Calculated properties

We ran HSE06 on Ca4Ag2BiSbS8 (No. 12) and found that its ρ is 4.413 g cm⁻³, its mean nearest-neighbour distance is 2.799 angstrom, its length of lattice vector a is 13.74 angstrom, its b-axis lattice constant is 8.039 angstrom, its lattice constant c is 7.994 angstrom and its lattice parameter β (conventional cell) is 124.8 °. We ran HSE06 on Mg5S3Te2 (Immm) and found that its ρ is 3.759 g cm⁻³, its mean nearest-neighbour distance is 2.649 angstrom, its length of lattice vector a is 3.854 angstrom, its b-axis lattice constant is 5.533 angstrom, its lattice constant c is 19.59 angstrom and its avg. distance from Te to its 6 NNs is 2.903 angstrom. When Ba3NiS4 (R-3c) is calculated with PBEsol, the ρ is 4.559 g cm⁻³, the mean nearest-neighbour distance is 2.639 angstrom, the length of lattice vector a is 8.949 angstrom, the lattice constant c is 18.87 angstrom and the mean nearest-neighbour (NN) separation for sulfur is 2.387 angstrom. We ran PBEsol on Ba6Ni2S7O (No. 5) and found that its ρ is 4.680 g cm⁻³, its mean nearest-neighbour distance is 2.538 angstrom, its length of lattice vector a is 13.31 angstrom, its b-axis lattice constant is 8.827 angstrom, its lattice constant c is 8.038 angstrom and its lattice parameter β (conventional cell) is 117.4 °.